First-principles data

Calculations on orthorhombic NiMg<sub>2</sub>LiO<sub>4</sub> [Cmce] with r²SCAN+U yield a ρ of 4.20 g/cm³ and an energy relative to the most stable decomposition products of 14 meV atom⁻¹.
With r2SCAN, we obtain for orthorhombic Ga<sub>13</sub>Tb<sub>4</sub> [Cmmm] a mean atomic volume of 20.1 Å3/atom.